Simulation summary

magnesium mercury selenide Mg3HgSe4 in P-43m by HSE (remark: doubtful: it includes the strain energy of another functional's geometry) => mixing enthalpy with respect to F-43m MgSe and F-43m HgSe 4.128 meV/atom